| compound | system | functional | remark | result |
|---|---|---|---|---|
| surface reaction SiF2N(CH3)2(a) → N(CH3)2(a) + SiF2(a) over Si-terminated IrSi(011) (axes b < a < c) | - | r2SCAN+rVV10//rev-vdW-DF2 | not checked against measurements | energy change of the surface reaction, each species adsorbed on its own 0.43 eV |
| atomic H adsorbed on bare bixbyite Y2O3(111) | coverage 0.52 per nm² | rev-vdW-DF2//r2SCAN+rVV10 | not checked against measurements | adsorption energy, negative when adsorption is favourable -2.05 eV; Ead referenced to 0.5 H2 0.38 eV |
| amorphous SiO2 with 4.1 Si-CH3 groups/nm² | surface C atom (bonded to 2 H and Si, and to C of the adsorbate; 1.5 Å below the adsorbate-free surface's top heavy atom) beside reacted CF2 (turned into CHF2 (with H from the slab, on C)), coverage 0.69 per nm² | r2SCAN ΔSCF on r2SCAN+rVV10 geometries | its lab check passed, but had no case like this; one small patch, and a learned potential made the glass; other products may be lower | EB(C 1s) (adsorbate-free surface E_vac = 0, calibrated to one experimental line) 289.43 eV |
| the reaction AlH(N(CH3)3)* → AlH* + N(CH3)3* on Al-terminated Al3Ti(110) | - | r2SCAN+rVV10//rev-vdW-DF2 | the same calculation in rev-vdW-DF2 missed its lab check | activation energy from the adsorbed reactant 0.65 eV |